crystal & space group & case & functional & remark & result \\
\hline
orthorhombic Ag$_{7}$Ga & #69 & - & rMS-RPBEl & - & E$_{f}$ -0.02 eV atom⁻¹ \\
tetragonal Ta$_{5}$V$_{3}$ & #123 & - & DFT (PBEsol) & - & electronic DOS in a window of about ±0.2 eV centered on the Fermi energy 1.577 states/eV per atom \\
UTi2O6 & C2/m & - & PBEsol+SOC & - & total magnetic moment per atom 0.18 μB/atom \\
trigonal Pb$_{3}$S$_{2}$Te & #164 & ordered, space group P3m1, 33% unlike pairs & TPSS & doubtful: it includes the strain energy of another functional's geometry & total energy with respect to the P-3m1 configuration with 33% unlike-atom pairs 0.060 meV/atom \\
orthorhombic Sc$_{2}$S$_{2}$Se & #71 & shear strain of +1.5% between the [001] and [100] directions & DFT (r2SCAN) & - & calculated minimum direct band gap 1.926 eV \\
Nb3TaTi4 & P4/mmm & on the lattice of Nb3TaMo4 & WC & - & calculated E$_{gap}$ 0.00 eV \\
monoclinic NbMoSe$_{5}$ & #11 & constrained to the NbCrSe$_{5}$ lattice & HSE12s & - & calculated E$_{gap}$ 0.00 eV \\
tetragonal NbSiSe & #129 & under biaxial strain of -1.6% in the (001) plane & r²SCAN+D3(BJ) & - & electronic DOS in a window of about ±0.2 eV centered on the Fermi energy 0.389 states/eV per atom; total energy per atom referenced to zero strain 8.284 meV/atom; avg. in-plane stress (+ = tension) -4.654 GPa \\
tetragonal SrAuGe$_{3}$ & #107 & - & DFT (PBEsol) & - & electronic DOS in a window of about ±0.2 eV centered on the Fermi energy 0.251 states/eV per atom \\
MgHf4Co5 & P4/mmm & - & DFT (PBEsol) & - & E$_{f}$ -0.34 eV atom⁻¹ \\
Cr3Si-type Ti$_{3}$Pt & - & - & DFT (r2SCAN) & - & electronic DOS in a window of about ±0.2 eV centered on the Fermi energy 1.195 states/eV per atom \\
tetragonal NiAl$_{2}$B$_{2}$ & #127 & - & hybrid DFT (HSE06) & - & incompressibility 194 GPa \\